* Mn3Al2Si4 (I4/mmm): r²SCAN+rVV10 (remark: the magnetic order is undecided) maximum on-site magnetic moment 1.13 Bohr magnetons, saturation magnetization 0.11 T, Fermi-level spin polarization magnitude 90 %, energy gain of the FM state over the most stable alternative spin configuration -1 meV per magnetic atom
* CdHf3N4 (Pm-3m): r²SCAN net magnetization 0.00 μB per atom